Computed values

Compound	Space group	Case	Functional	Heat of formation [eV per atom]	observed
Ag2Ba2O5	#55	-	DFT-r2SCAN	-1.4	-
Hf6O21SnZr4	#2	-	DFT-r2SCAN	-3.6	-
As2HfMn	#156	-	DFT-r2SCAN	-0.7	-
AgNiO4V	#148	-	r²SCAN+rVV10	-1.7	-
Cu2RhSiSe4	I-42m	-	DFT-HSE06	-0.3	-
AtCd26NaSe26	#216	-	HSEsol	-0.7	-
FLuO5Ti2	#62	-	DFT-HSE06	-3.4	-
τ-B6Ni21Ta2	-	-	DFT-r2SCAN	-0.3	-
H2Na2TeZn	#44	-	r²SCAN+rVV10	-0.5	-
divanadium pentoxide (V2O5)	#135	-	DFT-r2SCAN	-2.5	V2O5 (Pmmn): formation enthalpy = -373 kcal/mol, or -2.311 eV/atom (298 K)
CuNa2O8S2	#12	-	r²SCAN+U+rVV10	-1.7	-
In2PPd3	#63	-	DFT-r2SCAN	-0.5	-
Ni4O5Zn	#12	-	r²SCAN+U	-1.3	-
AgAlBeTe3	#9	NM calculation	r²SCAN+rVV10	-0.4	-
C2Mo2O2W	#166	-	DFT-PBEsol	-1.0	-
Bi2Mg6O9	Aem2	-	r²SCAN+U	-2.5	-